ωB97M-V//ωB97X-D3(BJ) run on gas-phase dissociation AlMe(NHtBu)⁺ → Al(NHtBu) + CH3⁺ (remark: not checked against measurements) finished: energy change on dissociation at 0 K = 5.60 eV
r²SCAN+rVV10 run on MoSe2/In2S3 heterobilayer with polar α-In2Se3-type In2S3, cells: 2×2 on √3×√3, twist: 30°, polar layer: strained to match, dipole away from MoSe2, sixfold side at the interface (remark: not checked against measurements; rough, as the gap is nearly or fully closed) finished: binding energy between the layers = 15.33 meV Å⁻², vdW gap d_vdW (atomic plane to atomic plane) = 3.400 Å, electron transfer to MoSe2 from the polar layer = -3.86 ×10¹² cm⁻²
rev-vdW-DF2 run on H adsorbed on the Si-terminated (112) surface of tetragonal MoSi2 with 3.2 preadsorbed Cl atoms per nm², lateral cell area: 1.24 nm² (remark: this method missed its lab check on clean surfaces) finished: reaction energy of formation from gaseous H2 = -0.27 eV, weakening of adsorption relative to the clean surface (positive if weaker) = 0.25 eV
r²SCAN+rVV10 run on SiO2(101) (α-cristobalite, 4.9 single silanols/nm²), band of the symmetric C-H stretch of CH3 bonded to Si (2 modes per cell) at the reacting site after the step O-H* + SiMe3Cl → O-SiMe2Cl* + CH4, A_cell = 1.6 nm² (remark: the product may have lower forms) finished: average length of the bonds undergoing the stretching vibration = 1.094 Å, longitudinal interatomic force constant (Cartesian IFC) of the bond = 30.2 eV/Å²
binary-encounter-Bethe (BEB) theory on Hartree-Fock orbitals with an ωB97M-V threshold run on gaseous MoMeCl5, name: pentachloro(methyl)molybdenum (remark: not checked against measurements; Hartree-Fock's electronic state may differ from DFT's) finished: maximum total EI cross section = 21.7 Å², electron energy at the ionization cross section maximum = 73 eV
r²SCAN on r²SCAN+rVV10 geometries run on bare Cu(111), surface Cu atom (bonded to 9 Cu, and to C of the adsorbate; 0.1 Å above the adsorbate-free surface's top heavy atom; one of 3 alike) beside intact adsorbed benzaldehyde, coverage 1.14 per nm² finished: atoms-in-molecules (AIM) charge on Cu in the ground state = 0.11 e, Bader charge of Cu with the core hole (hole charge included) = 0.60 e, CLS_max − CLS_min for Cu 2p3/2 over like atoms (initial state) = 0.14 eV
r²SCAN+rVV10 run on (001)-oriented SnF4 surface, reaction Sn* + 4 F* + 3 Al(CH3)3(g) → Sn vacancy + SnF(CH3)3(g) + 3 AlF(CH3)2(g) at a top Sn atom (originally bonded to 6 F), A = 1.65 nm² per surface cell (remark: this method missed its lab check on which materials etch) finished: energy of the overall reaction per atom removed = 0.20 eV
ωB97X-D3(BJ) run on gaseous WCl4⁻, quartet, anion of: tungsten tetrachloride finished: stockholder (Hirshfeld) charge on W = 0.25 e, Hirshfeld charge on each Cl atom = -0.31 e, integrated spin density on the W atom (Hirshfeld partitioning) = 2.44, Hirshfeld spin density on each chlorine atom = 0.14